DFT results

CsFe$_{4}$HC$_{13}$O$_{13}$ (Cc, #9) by r2SCAN+rVV10 shifted to the HSE06 gap => refractive index extrapolated to infinite wavelength 1.97, high-frequency dielectric constant 3.89, n(589 nm) 2.10, Δn (long-wavelength limit) 0.117, birefringence at 589 nm 0.211, threshold energy for direct absorption of 1 per micrometer 2.68 eV
SrY$_{2}$S$_{4}$ (Pnma, #62) by r2SCAN shifted to the HSE06 gap => refractive index extrapolated to infinite wavelength 2.32, high-frequency dielectric constant 5.38, n(589 nm) 2.44, Δn (long-wavelength limit) 0.047, birefringence at 589 nm 0.057, Abbe number V$_{d}$ 15